Formula & Symmetry & Method & Remark & net magnetization [μB/atom] & experiment \\
\hline
SrMn2Co2AlGe2Si & P4mm & r²SCAN & - & 0.10 & - \\
NiCr$_3$O$_6$ & R$\bar{3}$m & r2SCAN+U & the magnetic order is undecided & 0.60 & - \\
Sc$_2$IrO$_6$ & P$\bar{3}$1m & r2SCANh & the magnetic order is undecided & 0.00 & - \\
Mn$_6$AlSb & P4/mmm & r²SCAN & - & 0.00 & - \\
NaInS2 & I-42d & r2SCAN+rVV10 & - & 0.00 & - \\
NbNi$_2$Pd$_9$ & P$\bar{3}$m1 & r²SCAN & - & 0.00 & - \\
NbRuS4 & R-3m & r2SCAN+rVV10 & the magnetic order is undecided & 0.00 & - \\
SrCoMnN2 & Cmcm & r²SCAN & - & 0.46 & - \\
Ti$_6$Ni$_5$Ga & P$\bar{1}$ & r²SCAN & the magnetic order is undecided & 0.22 & - \\
Hg$_2$GeSiAs$_4$ & I$\bar{4}$ & r2SCAN+rVV10 & - & 0.00 & - \\
Al2HfN3 & P3m1 & r²SCAN & - & 0.00 & - \\
AgMg2F6 & P42/mnm & HSE & - & 0.00 & - \\
BaTi$_2$PdAs$_4$ & P$\bar{1}$ & r²SCAN & - & 0.00 & - \\
orthorhombic perovskite sodium nickel fluoride & - & r²SCAN & - & 0.00 & NaNiF3 (phase not stated): saturation moment per atom = 0.0118 μB (in a saturating field, 77 K, weak ferromagnetic moment of canted antiferromagnet) \\
Ti6NH & P-31c & r²SCAN & - & 0.00 & - \\
Co2Zr2TaN5 & Cm & r²SCAN & - & 0.00 & - \\